DFT results

zinc-blende Ge0.5Si0.5, H interstitial (H_i), ordered model, q = -1
functional: r2SCAN
d(H–Ge) for the 4th–6th nearest Ge atoms: 2.97 angstrom
radial spring constant between hydrogen and the 4th to 6th closest germanium atoms: 0.2 eV/Å²